Simulation summary

BeCu2Br2Cl2 (Fmm2) by PBEsol+D3(BJ) (remark: doubtful: it includes the strain energy of another functional's geometry) -> mixing energy relative to BeCu₂Cl₄ and BeCu₂Br₄ in the I4̄2m structure 2.052 meV/atom